## Pca2_1 ZrO2 (001) slab in vacuum (8 cation layers), polarized along c, with F⁻ adsorbates on the positive surface and fluorine substituted for oxygen on the negative, each at a coverage of 1 per 27 Å²
PBEsol on r2SCAN+rVV10 geometries results
remark: not checked against measurements; rough, as the bare film leaves this phase
energy change from the bare film (per pair of charges put on the faces, taking up HF and giving off H2O, negative if favorable): -1.679 eV

## Pca2_1 Hf0.5Zr0.5O2 (001) slab in vacuum (6 cation layers), 3 H2O adsorbed per side and 1 H⁺ moved to the negative side from the positive side for every 26 Å², alternately stacked Hf and Zr planes, polar direction parallel to c
r2SCAN on r2SCAN+rVV10 geometries results
remark: not checked against measurements; rough, as the bare film leaves this phase
energy change from the bare film (per cell, taking up H2O, negative if favorable): -7.120 eV

## Pca2_1 HfO2 (001) slab in vacuum (6 cation layers), polar axis: c, cell area: 26 Å², NH3 uptake: 1 per face per cell, face labels: as-cut polarization
LDA on r2SCAN+rVV10 geometries results
remark: not checked against measurements; the film left that phase as it relaxed, and what it became depends on the search; rough, as the bare film leaves this phase
energy change from the bare film (per NH3 taken up, negative if favorable): -1.705 eV